Relaxed structures from a DFT study of these cases:
- an N vacancy with added H near the interface of Al2SiO5 on GaN(0001)
- an N vacancy near the interface of Al2SiO5 on GaN(0001)

They can include metastable forms and reference structures, such as a clean host or a free molecule. Learned potentials proposed many of the starting structures, and made any amorphous part.

A periodic cell (Al30Ga75H5N74O76Si15, charge +4), relaxed in r2SCAN:
275
Lattice="11.4785 0 0 -0.4415 11.47 0 0.5053 -0.5656 23.5528" pbc="T T T"
N 3.626 0.917 0.035
N 0.501 1.719 0.012
N 10.381 7.811 0.024
N 7.294 8.627 0.009
N 9.435 10.892 0.049
N 8.099 5.571 0.11
N 5.074 6.329 0.19
Ga 8.478 0.717 0.522
Ga 5.412 1.511 0.54
Ga 10.627 2.963 0.645
Ga 7.569 3.748 0.585
Ga 5.927 9.889 0.551
Ga 2.859 10.567 0.612
Ga 2.294 2.176 0.656
Ga 4.527 4.537 0.676
Ga 9.898 6.017 0.669
Ga 8.976 9.111 0.696
Ga -0.294 11.441 0.686
Ga 1.313 4.937 0.757
Ga 6.863 6.89 0.756
Ga 4.029 7.707 0.843
Ga 0.395 8.597 0.807
N 8.505 0.687 2.481
N 5.43 1.458 2.494
N 7.619 3.755 2.531
N 5.875 9.884 2.515
N 2.324 2.228 2.569
N 10.706 2.987 2.573
N 4.525 4.514 2.597
N 1.444 5.287 2.587
N 9.856 6.051 2.594
N 0.593 8.357 2.63
N 8.995 9.108 2.61
N 2.794 10.63 2.555
N -0.297 11.392 2.597
N 6.775 6.835 2.658
N 3.66 7.587 2.655
Ga 6.75 0.195 3.196
Ga 3.676 0.95 3.213
Ga 8.926 2.467 3.202
Ga 5.867 3.229 3.21
Ga 8.082 5.521 3.248
Ga 9.396 10.909 3.236
Ga 0.558 1.718 3.253
Ga 2.792 3.989 3.271
Ga 11.131 4.759 3.273
Ga 5.012 6.274 3.279
Ga 1.9 7.064 3.271
Ga 10.273 7.82 3.294
Ga 7.203 8.632 3.259
Ga 4.125 9.413 3.276
Ga 1.052 10.168 3.295
N 6.748 0.185 5.137
N 8.951 2.47 5.134
N 5.86 3.24 5.141
N 3.654 0.943 5.152
N 0.569 1.704 5.179
N 2.767 3.998 5.182
N 11.169 4.764 5.18
N 8.079 5.53 5.173
N 4.98 6.299 5.187
N 1.893 7.066 5.183
N 10.296 7.837 5.203
N 7.192 8.614 5.182
N 4.105 9.37 5.188
N 1.022 10.133 5.205
N 9.402 10.897 5.164
Ga 8.513 0.693 5.811
Ga 5.42 1.459 5.801
Ga 2.333 2.21 5.843
Ga 10.713 2.973 5.814
Ga 7.628 3.739 5.802
Ga 4.542 4.511 5.823
Ga 1.454 5.279 5.838
Ga 9.844 6.043 5.825
Ga 6.75 6.818 5.818
Ga 3.667 7.581 5.842
Ga 8.958 9.117 5.838
Ga 5.868 9.88 5.845
Ga 11.6 -0.076 5.856
Ga 0.584 8.353 5.865
Ga 2.785 10.639 5.869
N 8.523 0.688 7.744
N 5.409 1.462 7.731
N 10.722 2.976 7.743
N 7.627 3.736 7.733
N 4.525 4.515 7.748
N 9.855 6.044 7.743
N 6.732 6.808 7.745
N 11.595 -0.091 7.8
N 2.328 2.206 7.787
N 1.456 5.284 7.761
N 3.664 7.575 7.766
N 0.593 8.364 7.797
N 8.958 9.097 7.768
N 5.851 9.868 7.776
N 2.776 10.621 7.808
Ga 8.073 5.536 8.335
Ga 6.745 0.199 8.365
Ga 3.67 0.93 8.429
Ga 0.547 1.699 8.415
Ga 8.96 2.473 8.389
Ga 5.849 3.247 8.377
Ga 2.771 4.007 8.41
Ga 11.17 4.758 8.38
Ga 4.967 6.29 8.419
Ga 1.911 7.066 8.423
Ga 10.301 7.828 8.396
Ga 7.186 8.586 8.404
Ga 9.377 10.872 8.44
Ga 4.093 9.335 8.473
Ga 1.017 10.144 8.498
N 8.087 5.548 10.25
N 6.74 0.219 10.278
N 8.967 2.486 10.338
N 5.838 3.262 10.31
N 11.175 4.749 10.315
N 1.914 7.058 10.347
N 10.331 7.81 10.324
N 7.175 8.569 10.338
N 3.668 0.922 10.383
N 0.526 1.689 10.368
N 2.752 4.005 10.364
N 4.955 6.267 10.361
N 4.087 9.305 10.43
N 9.339 10.854 10.4
N 1.008 10.171 10.5
Ga 5.437 1.462 10.932
Ga 2.311 2.203 10.884
Ga 7.619 3.791 10.858
Ga 9.843 6.036 10.866
Ga 6.732 6.776 10.903
Ga 5.873 9.884 10.926
Ga 11.512 -0.072 11.049
Ga 8.473 0.705 10.955
Ga 10.714 2.998 10.981
Ga 4.521 4.51 11.015
Ga 1.438 5.297 10.953
Ga 0.601 8.328 10.965
Ga 8.944 9.024 11.029
Ga 3.66 7.514 11.133
Ga 2.835 10.614 11.139
H 9.119 8.728 12.517
O 6.034 10.346 12.636
O 2.283 2.037 12.749
O 7.593 3.81 12.706
O 9.768 5.656 12.704
O 6.795 6.371 12.683
O 8.397 1.045 12.822
O 5.505 1.791 12.798
O 1.135 5.483 12.833
O 0.994 8.235 12.784
O 11.123 0.333 12.903
O 11.121 3.135 12.886
O 4.183 4.146 12.865
O 3.579 7.036 12.912
O 3.289 10.644 12.931
Al 7.17 2.229 13.388
Al 0.641 1.75 13.495
Al 3.92 2.255 13.527
Al 11.117 4.816 13.471
Al 8.166 5.427 13.499
Al 2.111 6.673 13.743
Al 9.546 0.138 13.866
Si 6.478 10.057 14.117
O 8.169 10.056 14.074
Si 0.584 8.859 14.222
Al 6.321 7.052 14.271
Si 4.26 4.784 14.383
Si 2.863 10.88 14.443
O 1.348 10.246 14.527
O 8.103 7.037 14.593
O 10.532 8.814 14.59
O 5.922 8.652 14.655
O 3.546 1.001 14.785
O 8.661 4.523 14.926
O 5.47 5.662 14.87
Al 8.846 8.593 14.886
O 2.81 5.333 14.992
O 0.877 1.685 15.147
O 7.271 2.299 15.065
O 4.198 3.258 15.065
O 1.223 7.571 15.09
O 6.533 -0.314 15.204
O 11.125 5.27 15.242
O 9.783 0.677 15.463
O 3.553 10.336 15.883
Si 9.69 4.83 16.047
Al 11.518 6.801 16.339
Al 3.841 2.099 16.404
Si 6.766 2.392 16.523
O 8.607 9.04 16.525
Al 1.091 1.129 16.711
Al 2.366 4.657 16.663
Al 5.198 10.985 16.656
O 5.436 1.431 16.812
Al 9.415 1.042 17.035
O 9.901 3.554 17.026
O 9.694 6.217 16.958
O 0.713 10.802 16.998
O 1.317 3.318 17.093
O 6.517 3.86 17.097
O 1.477 6.1 17.191
O 4.071 7.275 17.227
O 2.765 1.072 17.353
O 11.261 8.188 17.384
Al 2.638 10.739 17.424
O 7.807 1.602 17.57
O 3.758 3.793 17.572
O 6.754 6.813 17.688
O 6.506 10.047 17.79
Al 11.338 3.237 17.937
Al 2.458 7.437 17.88
Si 8.105 9.596 17.895
O 11.106 1.396 17.981
Si 0.384 9.522 17.96
O 2.018 9.148 18.138
Al 8.446 6.783 18.206
Si 5.316 7.177 18.228
O 4.216 10.823 18.243
O 9.325 -0.394 18.255
Al 5.372 4.029 18.356
O 8.395 8.416 18.982
O 4.933 5.695 19.128
Al 10.69 0.093 19.299
O 8.677 5.379 19.311
Al 5.432 10.127 19.266
O 11.2 10.156 19.268
Al 7.38 1.776 19.368
H 3.032 3.865 19.365
O 5.07 8.322 19.392
O 6.01 2.858 19.537
O 11.155 4.084 19.457
O 2.45 6.762 19.479
O 8.996 2.593 19.583
Si 9.526 4.147 19.784
O 7.083 0.086 19.957
Si 3.57 5.903 20.091
O 3.141 4.285 20.268
O 10.661 0.958 20.908
O 5.359 10.049 21.139
O 1.753 -0.354 21.303
O 1.383 2.731 21.315
O 9.476 7.266 21.329
O 2.967 8.995 21.259
O 8.063 9.89 21.35
O 7.503 1.965 21.36
O 9.83 3.883 21.436
O 6.328 4.443 21.417
O 0.364 5.926 21.384
O 6.388 7.469 21.404
Al 4.632 8.424 21.438
O 0.321 8.59 21.392
Al 9.299 2.13 21.524
O 4.587 2.211 21.486
Al 11.644 4.207 21.501
O 4.089 6.445 21.513
Si 6.765 10.826 21.488
Si 6.101 2.853 21.577
Al 8.011 8.148 21.602
Al 0.832 1.043 21.709
Al 3.119 3.083 21.673
Si 1.575 9.569 21.726
Si 11.006 7.238 21.785
Al 5.773 5.943 21.929
H 4.125 0.371 22.566
H 8.627 5.045 22.644
H 9.925 10.259 22.581
N 7.2 -0.322 23.268
N 9.421 1.923 23.418
N 6.288 2.736 23.458
N 3.242 3.491 23.493
N 11.647 4.16 23.482
N 4.655 8.73 23.46
N 1.562 9.577 23.536

A periodic cell (Al30Ga75H5N74O76Si15, charge +4), relaxed in r2SCAN:
275
Lattice="11.4785 0 0 -0.4415 11.47 0 0.5053 -0.5656 23.5528" pbc="T T T"
N 3.626 0.945 0.028
N 0.492 1.746 0.013
N 9.434 10.925 0.034
N 8.089 5.607 0.102
N 5.056 6.365 0.151
Ga 8.485 0.763 0.502
Ga 5.412 1.547 0.52
Ga 5.95 9.905 0.514
Ga 10.63 3.016 0.62
Ga 7.557 3.79 0.574
Ga 8.936 9.137 0.644
Ga 2.869 10.598 0.602
Ga 0.137 0.004 0.686
Ga 2.293 2.204 0.652
Ga 4.509 4.572 0.654
Ga 1.317 4.963 0.746
Ga 9.887 6.047 0.654
Ga 6.854 6.942 0.726
Ga 4.032 7.746 0.823
Ga 0.391 8.635 0.797
N 8.507 0.718 2.463
N 5.429 1.484 2.479
N 7.616 3.778 2.52
N 5.872 9.914 2.498
N 2.794 10.652 2.546
N 0.143 -0.055 2.594
N 2.322 2.245 2.57
N 10.706 3.021 2.553
N 4.522 4.54 2.583
N 1.441 5.31 2.58
N 9.854 6.075 2.578
N 6.766 6.854 2.64
N 3.659 7.613 2.637
N 0.591 8.381 2.615
N 8.998 9.13 2.579
Ga 6.75 0.218 3.176
Ga 3.677 0.971 3.202
Ga 0.555 1.744 3.24
Ga 8.927 2.493 3.185
Ga 5.862 3.254 3.195
Ga 8.074 5.547 3.228
Ga 7.201 8.654 3.226
Ga 9.391 10.927 3.213
Ga 2.791 4.01 3.258
Ga 11.13 4.786 3.262
Ga 5.009 6.298 3.263
Ga 1.902 7.087 3.255
Ga 10.268 7.846 3.273
Ga 4.13 9.436 3.26
Ga 1.053 10.191 3.283
N 6.749 0.199 5.124
N 3.657 0.957 5.145
N 8.953 2.483 5.122
N 5.859 3.252 5.132
N 9.399 10.912 5.146
N 0.567 1.721 5.17
N 2.766 4.013 5.175
N 11.169 4.778 5.172
N 8.077 5.543 5.157
N 4.976 6.314 5.176
N 1.893 7.082 5.172
N 10.294 7.85 5.186
N 7.191 8.626 5.159
N 4.106 9.382 5.178
N 1.023 10.147 5.194
Ga 11.598 -0.062 5.835
Ga 8.512 0.706 5.797
Ga 5.424 1.469 5.792
Ga 2.334 2.222 5.83
Ga 10.712 2.987 5.805
Ga 7.629 3.75 5.786
Ga 4.542 4.525 5.81
Ga 1.454 5.295 5.827
Ga 9.84 6.056 5.808
Ga 6.749 6.83 5.799
Ga 3.666 7.595 5.833
Ga 0.581 8.366 5.849
Ga 8.954 9.131 5.812
Ga 5.871 9.892 5.828
Ga 2.788 10.651 5.854
N 8.523 0.69 7.736
N 5.416 1.458 7.731
N 10.723 2.98 7.74
N 7.631 3.734 7.723
N 4.528 4.519 7.74
N 9.85 6.043 7.728
N 6.732 6.807 7.73
N 8.954 9.106 7.743
N 11.597 -0.084 7.78
N 2.331 2.209 7.78
N 1.456 5.294 7.756
N 3.661 7.583 7.766
N 0.585 8.37 7.784
N 5.856 9.868 7.766
N 2.782 10.624 7.796
Ga 8.07 5.534 8.324
Ga 6.753 0.19 8.365
Ga 3.672 0.93 8.419
Ga 0.549 1.699 8.403
Ga 8.961 2.471 8.383
Ga 5.853 3.248 8.359
Ga 2.771 4.012 8.395
Ga 11.169 4.764 8.367
Ga 4.968 6.296 8.409
Ga 1.904 7.08 8.417
Ga 10.284 7.832 8.369
Ga 7.191 8.583 8.387
Ga 9.382 10.874 8.421
Ga 4.101 9.342 8.468
Ga 1.02 10.152 8.473
N 8.08 5.526 10.244
N 6.754 0.191 10.294
N 8.971 2.468 10.344
N 5.842 3.252 10.296
N 11.178 4.747 10.309
N 10.294 7.804 10.291
N 7.185 8.549 10.319
N 3.676 0.914 10.382
N 0.534 1.68 10.362
N 2.752 4.007 10.353
N 4.952 6.267 10.359
N 1.895 7.08 10.354
N 4.103 9.308 10.436
N 9.355 10.848 10.38
N 1.02 10.175 10.465
Ga 9.835 6.032 10.847
Ga 5.453 1.453 10.897
Ga 2.317 2.202 10.871
Ga 7.62 3.77 10.856
Ga 1.442 5.307 10.933
Ga 6.736 6.765 10.898
Ga 0.553 8.346 10.93
Ga 5.893 9.858 10.936
Ga 11.524 -0.089 11.041
Ga 8.494 0.68 10.96
Ga 10.725 2.989 10.966
Ga 4.526 4.501 10.995
Ga 8.941 9.024 11.026
Ga 3.651 7.518 11.118
Ga 2.831 10.602 11.136
H 9.123 8.845 12.539
O 2.307 1.997 12.736
O 7.593 3.751 12.71
O 9.767 5.623 12.685
O 6.824 6.353 12.687
O 0.503 8.401 12.744
O 6.278 10.127 12.662
O 5.549 1.695 12.776
O 4.224 4.112 12.837
O 1.168 5.477 12.824
O 11.145 0.29 12.915
O 8.42 0.95 12.852
O 11.153 3.111 12.872
O 3.557 7.078 12.902
O 3.252 10.544 12.956
Al 7.199 2.158 13.402
Al 11.136 4.8 13.431
Al 0.663 1.719 13.49
Al 3.958 2.122 13.492
Al 8.177 5.364 13.493
Al 2.285 6.422 13.832
Al 9.589 0.082 13.902
Si 6.586 9.945 14.191
Al 6.341 7.002 14.282
Si 0.597 8.721 14.273
O 8.306 9.931 14.329
Si 4.373 4.627 14.388
Si 2.837 10.787 14.478
O 8.108 6.957 14.639
O 1.33 10.117 14.627
O 3.536 0.917 14.772
O 5.976 8.584 14.784
O 8.689 4.481 14.922
O 5.498 5.606 14.87
O 4.401 3.099 14.978
O 2.889 5.125 14.994
O 1.419 7.461 14.996
O 0.908 1.615 15.138
O 7.34 2.272 15.079
O 10.678 8.333 15.079
Al 8.906 8.419 15.104
O 6.584 -0.358 15.18
O 11.15 5.237 15.19
O 9.821 0.636 15.492
O 3.572 10.294 15.917
Si 9.735 4.808 16.024
Al 11.499 6.833 16.203
Al 3.908 2.062 16.373
Si 6.803 2.399 16.527
Al 5.228 10.986 16.631
Al 1.137 1.201 16.75
Al 2.341 4.546 16.691
O 5.497 1.397 16.776
O 9.734 6.224 16.907
O 8.641 8.626 16.852
Al 9.432 1.046 17.047
O 9.924 3.545 17.017
O 1.286 3.185 17.12
O 6.504 3.848 17.121
O 1.426 5.971 17.143
O 0.72 10.828 17.086
O 2.821 1.066 17.338
O 3.843 7.308 17.303
O 3.787 3.711 17.382
O 0.275 8.058 17.537
Al 2.702 10.77 17.478
O 7.839 1.614 17.591
O 6.611 6.859 17.679
Al 2.166 7.479 17.845
O 6.526 10.022 17.777
O 11.063 1.379 18.033
Al 11.314 3.221 17.991
Al 8.36 6.856 18.048
Si 8.074 9.564 18.026
Si 0.495 9.57 18.082
Si 5.157 7.207 18.215
O 4.289 10.899 18.234
O 8.885 11.014 18.234
Al 5.274 4 18.333
O 2.119 9.288 18.365
O 4.755 5.696 19.071
O 8.666 5.482 19.223
O 8.217 8.403 19.207
Al 10.657 0.076 19.331
O 11.074 10.067 19.292
Al 5.441 10.16 19.27
Al 7.369 1.843 19.377
O 11.143 4.173 19.441
O 5.004 8.37 19.371
O 5.96 2.871 19.524
O 8.972 2.708 19.576
O 2.258 6.732 19.558
Si 9.503 4.263 19.763
O 7.118 0.13 19.936
H 1.426 6.522 20.116
Si 3.512 5.857 20.172
O 3.003 4.434 20.552
O 10.609 0.989 20.899
Al 8.06 8.216 21.132
O 5.419 10.074 21.12
O 1.682 -0.322 21.265
O 7.487 2.034 21.337
O 1.323 2.731 21.316
O 0.434 6.008 21.263
O 9.523 7.288 21.268
O 6.442 7.513 21.32
O 2.988 9.106 21.253
O 8.135 9.98 21.32
O 9.833 3.991 21.413
Al 11.683 4.245 21.447
O 6.272 4.492 21.377
O 4.122 6.633 21.448
Al 4.641 8.475 21.414
O 0.379 8.601 21.36
O 4.563 2.23 21.494
Al 9.283 2.224 21.505
Si 6.809 10.878 21.478
Si 6.06 2.899 21.56
Al 0.785 1.076 21.717
Al 3.087 3.124 21.653
Si 1.585 9.632 21.729
Si 11.022 7.286 21.777
Al 5.791 6.022 21.893
H 4.127 0.417 22.559
H 8.621 5.085 22.637
H 9.909 10.301 22.567
N 7.215 -0.277 23.247
N 9.421 1.981 23.395
N 6.281 2.778 23.442
N 11.657 4.227 23.44
N 4.662 8.77 23.442
N 3.228 3.48 23.509
N 10.9 7.266 23.543
N 7.783 8.083 23.53
N 1.559 9.62 23.529

A periodic cell (Al30Ga75H5N74O76Si15, charge +4), relaxed in r2SCAN:
275
Lattice="11.4785 0 0 -0.4415 11.47 0 0.5053 -0.5656 23.5528" pbc="T T T"
N 3.62 0.948 0.028
N 0.487 1.737 0.016
N 10.366 7.844 0.011
N 9.428 10.918 0.036
N 8.083 5.604 0.104
N 5.046 6.359 0.13
Ga 8.473 0.755 0.508
Ga 5.408 1.553 0.526
Ga 5.933 9.902 0.505
Ga 10.615 3.002 0.638
Ga 7.55 3.786 0.573
Ga 4.504 4.567 0.646
Ga 8.922 9.13 0.649
Ga 2.881 10.608 0.613
Ga 0.123 0.005 0.692
Ga 2.288 2.212 0.65
Ga 1.304 4.955 0.748
Ga 9.882 6.04 0.656
Ga 6.841 6.936 0.715
Ga 4.011 7.738 0.79
Ga 0.378 8.617 0.799
N 8.498 0.709 2.467
N 5.422 1.481 2.482
N 7.611 3.772 2.52
N 5.856 9.908 2.489
N 2.788 10.648 2.543
N 2.315 2.241 2.569
N 10.697 3.005 2.567
N 4.516 4.536 2.578
N 1.434 5.305 2.582
N 9.847 6.069 2.583
N 6.757 6.848 2.632
N 3.65 7.611 2.613
N 0.587 8.378 2.615
N 8.986 9.126 2.584
N -0.302 11.404 2.591
Ga 6.74 0.211 3.176
Ga 3.671 0.971 3.205
Ga 0.551 1.737 3.245
Ga 8.917 2.486 3.192
Ga 5.856 3.253 3.196
Ga 8.066 5.543 3.226
Ga 7.189 8.647 3.221
Ga 9.382 10.919 3.216
Ga 2.785 4.007 3.257
Ga 11.122 4.779 3.264
Ga 5 6.296 3.252
Ga 1.898 7.08 3.252
Ga 10.257 7.84 3.274
Ga 4.122 9.425 3.257
Ga 1.048 10.184 3.285
N 6.744 0.193 5.123
N 3.652 0.952 5.145
N 8.947 2.478 5.127
N 5.854 3.248 5.132
N 9.396 10.908 5.147
N 0.564 1.714 5.172
N 2.762 4.007 5.174
N 11.164 4.772 5.173
N 8.072 5.538 5.155
N 4.969 6.31 5.168
N 1.89 7.078 5.168
N 10.29 7.846 5.185
N 7.184 8.622 5.155
N 4.1 9.376 5.173
N 1.02 10.143 5.194
Ga 11.594 -0.067 5.84
Ga 8.508 0.701 5.8
Ga 5.42 1.465 5.793
Ga 2.33 2.218 5.832
Ga 10.707 2.981 5.807
Ga 7.624 3.747 5.789
Ga 4.537 4.522 5.809
Ga 1.45 5.29 5.826
Ga 9.835 6.05 5.807
Ga 6.743 6.826 5.795
Ga 3.662 7.59 5.833
Ga 0.577 8.36 5.848
Ga 8.948 9.126 5.811
Ga 5.865 9.886 5.827
Ga 2.785 10.646 5.855
N 8.522 0.686 7.738
N 5.414 1.455 7.73
N 10.721 2.975 7.742
N 7.63 3.73 7.724
N 4.526 4.515 7.739
N 9.848 6.039 7.728
N 6.73 6.802 7.726
N 8.951 9.103 7.741
N 11.595 -0.088 7.783
N 2.33 2.205 7.782
N 1.455 5.29 7.755
N 3.66 7.579 7.764
N 0.583 8.366 7.783
N 5.853 9.864 7.764
N 2.782 10.621 7.795
Ga 8.068 5.53 8.325
Ga 6.751 0.186 8.365
Ga 3.671 0.926 8.421
Ga 0.548 1.695 8.407
Ga 8.96 2.467 8.387
Ga 5.852 3.245 8.361
Ga 2.77 4.008 8.395
Ga 11.167 4.76 8.367
Ga 4.968 6.292 8.408
Ga 1.902 7.076 8.416
Ga 10.281 7.828 8.368
Ga 7.189 8.578 8.384
Ga 9.38 10.869 8.425
Ga 4.099 9.339 8.468
Ga 1.019 10.149 8.473
N 8.081 5.523 10.245
N 6.754 0.188 10.293
N 8.972 2.464 10.348
N 5.845 3.249 10.297
N 11.178 4.744 10.31
N 10.293 7.801 10.289
N 7.184 8.544 10.313
N 3.677 0.911 10.385
N 0.535 1.677 10.365
N 2.754 4.003 10.353
N 4.955 6.263 10.357
N 1.895 7.078 10.353
N 4.103 9.306 10.436
N 9.356 10.844 10.384
N 1.023 10.174 10.462
Ga 9.836 6.029 10.849
Ga 5.455 1.45 10.899
Ga 2.318 2.199 10.875
Ga 7.622 3.768 10.861
Ga 1.443 5.304 10.931
Ga 6.738 6.762 10.9
Ga 0.552 8.346 10.926
Ga 5.895 9.854 10.932
Ga 11.526 -0.093 11.045
Ga 8.494 0.676 10.965
Ga 10.727 2.985 10.97
Ga 4.528 4.498 10.995
Ga 8.939 9.019 11.028
Ga 3.654 7.515 11.114
Ga 2.833 10.599 11.141
H 9.11 8.828 12.54
O 2.314 1.995 12.741
O 7.599 3.752 12.716
O 9.771 5.62 12.687
O 6.834 6.358 12.69
O 0.483 8.433 12.735
O 6.304 10.122 12.652
O 5.556 1.692 12.778
O 4.235 4.108 12.837
O 1.175 5.475 12.82
O 11.151 0.291 12.918
O 8.424 0.952 12.856
O 11.16 3.11 12.877
O 3.567 7.072 12.895
O 3.259 10.546 12.962
Al 7.204 2.159 13.41
Al 11.143 4.8 13.431
Al 0.67 1.718 13.497
Al 3.966 2.119 13.497
Al 8.183 5.366 13.501
Al 2.303 6.408 13.827
Al 9.595 0.086 13.904
Si 6.597 9.948 14.184
Al 6.35 7.008 14.287
Si 0.606 8.722 14.267
O 8.317 9.935 14.334
Si 4.392 4.623 14.387
Si 2.842 10.789 14.486
O 8.116 6.963 14.643
O 1.339 10.115 14.634
O 3.543 0.919 14.779
O 5.982 8.591 14.779
O 8.695 4.493 14.936
O 5.518 5.602 14.868
O 4.424 3.096 14.978
O 2.907 5.115 14.99
O 1.429 7.454 14.966
O 0.918 1.606 15.145
O 7.343 2.291 15.086
O 10.694 8.332 15.083
Al 8.924 8.421 15.105
O 6.583 -0.348 15.159
O 11.16 5.238 15.188
O 9.825 0.65 15.49
O 3.577 10.301 15.93
Si 9.752 4.815 16.031
Al 11.537 6.838 16.199
Al 3.931 2.076 16.383
Si 6.809 2.411 16.536
Al 5.241 10.986 16.618
Al 2.358 4.543 16.693
Al 1.162 1.22 16.762
O 5.513 1.397 16.779
O 9.761 6.228 16.922
O 8.673 8.63 16.854
Al 9.45 1.082 17.042
O 9.941 3.539 17.014
O 1.299 3.184 17.125
O 1.442 5.963 17.118
O 0.771 10.834 17.107
O 6.509 3.849 17.155
O 3.883 7.37 17.256
O 2.846 1.089 17.354
O 3.805 3.717 17.384
O 0.379 8.094 17.501
Al 2.722 10.796 17.491
O 7.849 1.619 17.59
O 6.626 6.885 17.689
O 6.547 10.025 17.752
Al 2.205 7.433 17.878
O 11.081 1.387 18.037
Al 11.33 3.238 18.001
Si 8.095 9.572 18.016
Al 8.371 6.854 18.054
Si 0.534 9.583 18.109
Si 5.156 7.201 18.214
O 4.314 10.906 18.239
O 8.894 11.028 18.229
Al 5.274 4.026 18.366
O 2.152 9.354 18.493
O 4.781 5.713 19.08
O 8.665 5.477 19.227
O 8.228 8.419 19.208
Al 10.661 0.085 19.324
O 11.071 10.068 19.292
Al 5.489 10.177 19.251
Al 7.371 1.832 19.369
O 5.017 8.391 19.382
O 5.962 2.862 19.549
O 11.133 4.165 19.458
O 2.362 6.857 19.508
O 8.96 2.702 19.586
Si 9.497 4.258 19.778
O 7.117 0.11 19.918
Si 3.436 5.92 20.14
H 2.745 9.103 20.084
O 3.049 4.454 20.541
O 10.608 0.987 20.9
Al 8.068 8.221 21.122
O 2.92 9.143 21.07
O 5.396 10.087 21.12
O 1.662 -0.315 21.267
O 7.476 1.98 21.342
O 1.327 2.739 21.318
O 9.512 7.284 21.276
O 6.452 7.498 21.318
O 8.114 9.984 21.33
O 9.815 3.971 21.426
O 6.326 4.474 21.382
O 0.395 5.959 21.4
O 4.125 6.655 21.44
Al 4.749 8.425 21.373
O 0.341 8.595 21.374
O 4.553 2.228 21.5
Al 9.271 2.212 21.51
Si 6.058 2.885 21.536
Al 11.671 4.24 21.468
Si 6.795 10.892 21.484
Al 3.09 3.155 21.641
Al 0.772 1.101 21.723
Si 11.012 7.244 21.787
Si 1.481 9.65 21.761
Al 5.773 5.991 21.861
H 4.131 0.439 22.56
H 8.614 5.077 22.639
H 9.896 10.296 22.569
N 7.198 -0.283 23.255
N 9.41 1.966 23.4
N 6.277 2.772 23.437
N 4.626 8.767 23.391
N 3.221 3.481 23.508
N 11.637 4.191 23.473
N 7.765 8.084 23.533
N 1.583 9.595 23.511
